| Crystal | Space group | Case | Functional | Remark | Result |
|---|---|---|---|---|---|
| Sr2V2O7 | No. 12 | Va_O defect, Wyckoff 2c, x = 0, y = 0, z = 0.5 | DD-RSH-CAM | further charges may be stable | (+2/+1) defect level below the bottom of the conduction band 2.81 eV; (+1/0) defect level below the bottom of the conduction band 0.84 eV |
| Nb2CrFe | No. 123 | - | r2SCAN with spin–orbit coupling | - | mL(Nb) with spins along the a direction -0.014 Bohr magnetons; mL(Cr) with spins along the a direction 0.006 Bohr magnetons; mL(Fe) with spins along the a direction 0.043 Bohr magnetons |
| Fe2CoPt2 | C2/m | - | DFT-r2SCAN | - | principal EFG component Vzz at the Pt site -4.64 ×10²¹ V/m²; EFG asymmetry parameter η at the Pt site 0.53 |
| LaCuOSe | No. 129 | electrons in the conduction band | HSE06 with spin–orbit coupling | - | Seebeck coefficient (1e+18 cm⁻³ doping, 900 K) -644 uV/K; Seebeck coefficient (1e+19 cm⁻³ doping, 900 K) -446 uV/K; Seebeck coefficient (1e+20 cm⁻³ doping, 900 K) -259 uV/K; Seebeck coefficient (1e+21 cm⁻³ doping, 900 K) -138 uV/K |
| MnFeCo2Ga4 | No. 12 | - | r2SCAN with spin–orbit coupling | - | MCA constant 0.15 MJ/m³; magnetocrystalline anisotropy (MCA) 0.024 meV per magnetic atom |
| Sm6Co2Ga | No. 71 | - | DFT-r2SCAN | - | E_hull 27 meV/atom |
| CuAg3Au4 | No. 139 | recoil-free γ-ray resonance absorption by gold-197 | DFT-r2SCAN | - | quadrupole splitting ΔEQ of Au 0.66 mm/s; principal EFG component Vzz at the Au site 6.12 ×10²¹ V/m²; EFG asymmetry parameter η at the Au site 0.25 |
| La2Ni15Ag2 | No. 166 | - | r2SCAN with spin–orbit coupling | - | orbital moment per La atom (M ∥ c) -0.011 Bohr magnetons; mL(La) with spins along the a direction -0.008 Bohr magnetons |
| Ca2RuOsO6 | No. 11 | - | DFT-r2SCAN | - | EFG asymmetry parameter η at the Ru site 0.37; principal EFG component Vzz at the Os site 8.53 ×10²¹ V/m²; EFG asymmetry parameter η at the Os site 0.63 |
| Ba2AuZnGe2 | No. 187 | recoil-free γ-ray resonance absorption by gold-197 | DFT-r2SCAN | - | quadrupole splitting ΔEQ of Au 3.50 mm/s; principal EFG component Vzz at the Au site 33.0 ×10²¹ V/m²; EFG asymmetry parameter η at the Au site 0.00 |
| MgBeTe2 | No. 31 | - | r2SCAN+rVV10 | - | root mean square displacement (RMSD) of Te along the crystallographic a axis at 298 K 0.109 Å; u_rms(Te) along b at 298 K 0.102 Å; rms vibrational amplitude of tellurium in the c direction at 298 K 0.108 Å |
| Hf4Co3Ir | R-3m | - | DFT-r2SCAN | - | principal EFG component Vzz at the Ir site -2.10 ×10²¹ V/m²; EFG asymmetry parameter η at the Ir site 0.00; Ir quadrupolar coupling magnitude 41.4 MHz; frequency of the uppermost Ir NQR line 20.7 MHz |
| SrAu2Ga5 | No. 12 | recoil-free γ-ray resonance absorption by gold-197 | DFT-r2SCAN | - | quadrupole splitting ΔEQ of Au 1.16 mm/s; principal EFG component Vzz at the Au site 10.9 ×10²¹ V/m²; EFG asymmetry parameter η at the Au site 0.26 |
| La5Ni2Al | No. 140 | - | DFT-r2SCAN | - | principal EFG component Vzz at the Ni site -4.96 ×10²¹ V/m²; EFG asymmetry parameter η at the Ni site 0.10; Ni quadrupolar coupling magnitude 19.4 MHz; frequency of the uppermost Ni NQR line 9.73 MHz; principal EFG component Vzz at the Al site -0.62 ×10²¹ V/m²; EFG asymmetry parameter η at the Al site 0.00 |
| ErAuSn | P63mc | - | DFT-r2SCAN | - | principal EFG component Vzz at the Au site 2.81 ×10²¹ V/m²; EFG asymmetry parameter η at the Au site 0.00; Au quadrupolar coupling magnitude 37.1 MHz; frequency of the uppermost Au NQR line 18.6 MHz |
| Nb(110) on LaScO3(010) (orthorhombic perovskite structure) | - | - | r2SCAN+rVV10 | - | interface spacing 1.46 Å |
| Zr2IrAu | No. 38 | recoil-free γ-ray resonance absorption by iridium-193 | DFT-r2SCAN | - | quadrupole splitting ΔEQ of Ir 3.51 mm/s; principal EFG component Vzz at the Ir site 21.7 ×10²¹ V/m²; EFG asymmetry parameter η at the Ir site 0.54 |
| RhIrCu | No. 186 | recoil-free γ-ray resonance absorption by iridium-193 | DFT-r2SCAN | - | quadrupole splitting ΔEQ of Ir 1.01 mm/s; principal EFG component Vzz at the Ir site 6.55 ×10²¹ V/m²; EFG asymmetry parameter η at the Ir site 0.00 |
| Pd8Ag | No. 139 | - | r2SCAN with spin–orbit coupling | - | MCA constant 0.59 MJ/m³; magnetocrystalline anisotropy (MCA) 0.063 meV per magnetic atom |
| ThTe2Cl2 | No. 12 | - | r2SCAN+rVV10 | - | daylight transmittance of a 10 nm film 61 % |
| KCr4VSe8 | No. 2 | - | DFT-r2SCAN | - | number of electrons in occupied 4p states per Se atom 4.7; barycentre of the filled part of the Se 4p band referenced to the valence band edge Ev -3.12 eV |
| Pr3Pd6Sb5 | No. 59 | V_Sb (q = 0) defect, under Sb-rich growth conditions, 2a site at x = 0.25, y = 0.25, z = 0.84 | DFT-r2SCAN | ends as Pd on Sb's site, 4.0 Å from a vacancy of Pd | change in total magnetization ΔM (4f moments not counted) 0.0 Bohr magnetons |
| V3Ir2Ga3 | No. 189 | recoil-free γ-ray resonance absorption by iridium-193 | DFT-r2SCAN | - | quadrupole splitting ΔEQ of Ir -1.75 mm/s; principal EFG component Vzz at the Ir site -11.3 ×10²¹ V/m²; EFG asymmetry parameter η at the Ir site 0.00 |
| Sr4ZnAl | No. 123 | - | DFT-r2SCAN | - | density of states at the Fermi energy 0.55 per eV per atom; bare Sommerfeld coefficient 7.74 mJ/(mol K²) |
| Tl2BiNpS4 | No. 10 | - | r2SCAN+rVV10 | - | principal EFG component Vzz at the Bi site 7.18 ×10²¹ V/m²; EFG asymmetry parameter η at the Bi site 0.77; Bi quadrupolar coupling magnitude 73.2 MHz; frequency of the uppermost Bi NQR line 11.6 MHz |
| Ba2Sr3Zn4 | No. 14 | - | DFT-r2SCAN | - | spin polarization ratio at the Fermi level -2 % |
| InP | - | V_In defect | DFT-HSE06 | further charges may be stable | (+1/−3) defect level above the top of the valence band 1.09 eV; (+1/−3) defect level below the bottom of the conduction band 0.33 eV |
| C4H4Li2O6 | No. 9 | T = 300 K | r2SCAN+rVV10 | - | frequency at 50% cumulative lattice thermal conductivity for 100 nm grains 70 1/cm |
| Ba4AgAuO6 | No. 63 | Au_i defect, optimal growth conditions for forming the defect | r2SCAN with HSE06 band edges | further charges may be stable | defect formation energy E^f for a mid-gap Fermi level 2.88 eV |
| SrCaMnTiO6 | No. 99 | - | r2SCAN with spin–orbit coupling | - | MCA constant 0.029 MJ/m³; magnetocrystalline anisotropy (MCA) 0.020 meV per magnetic atom |
| 1L-PtSe2/1L-BiClTe | - | - | r2SCAN+rVV10 with HSE06 band edges | this method failed a lab check: barrier for holes | hole barrier from the bottom layer into the top layer -0.074 eV |
| Au2BiSb | No. 59 | - | r2SCAN+rVV10 | - | principal EFG component Vzz at the Au site -9.28 ×10²¹ V/m²; EFG asymmetry parameter η at the Au site 0.26; Au quadrupolar coupling magnitude 123 MHz; frequency of the uppermost Au NQR line 62.0 MHz |